{"compound": "Pd₅GaP", "space_group": "#123", "method": "DFT-r2SCAN", "enthalpy of formation [eV per atom]": -0.59}
{"compound": "La3Pd4Si4", "space_group": "Immm", "method": "DFT-HSE06", "enthalpy of formation [eV per atom]": -1.07}
{"compound": "CaSnZn₂O₄", "space_group": "#10", "method": "RPA@r²SCAN", "enthalpy of formation [eV per atom]": -1.73}
{"compound": "GaAl6P6Sb", "space_group": "R3m", "method": "DFT-PBEsol", "enthalpy of formation [eV per atom]": -0.44}
{"compound": "W3Pt", "space_group": "Pm-3n", "method": "SCAN", "remark": "doubtful: it includes the strain energy of another functional's geometry", "enthalpy of formation [eV per atom]": -0.05}
{"compound": "YGaO3", "space_group": "Pm-3m", "method": "MACE-MPA-0 (machine-learned potential)", "enthalpy of formation [eV per atom]": -2.58}
{"compound": "NaGaAs", "space_group": "#12", "method": "TM", "remark": "doubtful: it includes the strain energy of another functional's geometry", "enthalpy of formation [eV per atom]": -0.37}
{"compound": "NiGeS₃", "space_group": "#162", "method": "rev-vdW-DF2", "enthalpy of formation [eV per atom]": -0.29}
{"compound": "Ta₂Nb₂Ni₅", "space_group": "#71", "method": "DFT-r2SCAN", "enthalpy of formation [eV per atom]": -0.10}
{"compound": "K₇NaO₄", "space_group": "#44", "method": "DFT (LDA)", "remark": "doubtful: it includes the strain energy of another functional's geometry", "enthalpy of formation [eV per atom]": -1.36}
{"compound": "Fe₃Se₃S", "space_group": "#166", "method": "SevenNet-0 (machine-learned potential)", "enthalpy of formation [eV per atom]": -0.24}
{"compound": "Cd₃Sn₃Se₄Te₂", "space_group": "#12", "method": "DFT-r2SCAN", "enthalpy of formation [eV per atom]": -0.42}
{"compound": "Fe₇InAl₄", "space_group": "#164", "method": "DFT-HSE06", "enthalpy of formation [eV per atom]": -0.07}
{"compound": "MgMn₂GeO₆", "space_group": "#146", "method": "OFR2", "remark": "doubtful: it includes the strain energy of another functional's geometry", "enthalpy of formation [eV per atom]": -2.01}
{"compound": "LiTlBr2Cl2", "space_group": "Cm", "method": "DFT (LDA)", "remark": "doubtful: it includes the strain energy of another functional's geometry", "enthalpy of formation [eV per atom]": -1.19}
{"compound": "TaNb₃C₄", "space_group": "#221", "method": "DFT-PBEsol", "enthalpy of formation [eV per atom]": -0.66}
{"compound": "In₄AlP₂As₃", "space_group": "#160", "method": "DFT (LDA)", "enthalpy of formation [eV per atom]": -0.26}
{"compound": "ScFeC₂", "space_group": "#129", "method": "DFT-HSE06", "remark": "doubtful", "enthalpy of formation [eV per atom]": -0.22}
{"compound": "CsBiSSe", "space_group": "#160", "method": "DFT-r2SCAN", "enthalpy of formation [eV per atom]": -0.91}
{"compound": "Mg₂Pb₂Zn₃S₇", "space_group": "#8", "method": "AM05", "remark": "doubtful: it includes the strain energy of another functional's geometry", "enthalpy of formation [eV per atom]": -0.75}
{"compound": "V₅W₃Pd₄", "space_group": "#107", "system": "I4mm ordered phase, 67% dissimilar pairs", "method": "DFT-HSE06", "remark": "doubtful: it includes the strain energy of another functional's geometry", "enthalpy of formation [eV per atom]": -0.14}
{"compound": "Ba₂ScTaO₆", "space_group": "#123", "method": "SevenNet-0 (machine-learned potential)", "enthalpy of formation [eV per atom]": -3.18}
{"compound": "CoNiAs", "space_group": "#189", "method": "DFT-HSE06", "remark": "doubtful: it includes the strain energy of another functional's geometry", "enthalpy of formation [eV per atom]": -0.07}
{"compound": "Ni₃PdPt₄Ga₄", "space_group": "#8", "method": "SOGGA", "remark": "doubtful: it includes the strain energy of another functional's geometry", "enthalpy of formation [eV per atom]": -0.44}
{"compound": "Al2SSeTe", "space_group": "Cm", "method": "DFT-r2SCAN", "enthalpy of formation [eV per atom]": -0.89}
{"compound": "Mg2Pb4I11Br", "space_group": "Pm", "method": "r²SCAN+rVV10", "enthalpy of formation [eV per atom]": -1.17}
{"compound": "CsRbZn2Bi2", "space_group": "P4mm", "method": "DFT-PBEsol", "enthalpy of formation [eV per atom]": -0.25}
{"compound": "WCoPt₆", "space_group": "#69", "method": "PET-OMat-S (machine-learned potential)", "enthalpy of formation [eV per atom]": -0.17}
{"compound": "Pt₂NiSn", "space_group": "#123", "method": "DFT (LDA)", "enthalpy of formation [eV per atom]": -0.33}
{"compound": "NbTaV₂C₄", "space_group": "#12", "method": "PET-OMat-S (machine-learned potential)", "enthalpy of formation [eV per atom]": -0.49}
{"compound": "Sc₆GaSi", "space_group": "#187", "method": "DFT-r2SCAN", "enthalpy of formation [eV per atom]": -0.38}
{"compound": "Rh₈Al₅Ga₃", "space_group": "#1", "system": "P1 ordered phase, 58% dissimilar pairs", "method": "DFT (LDA)", "remark": "doubtful: it includes the strain energy of another functional's geometry", "enthalpy of formation [eV per atom]": -0.83}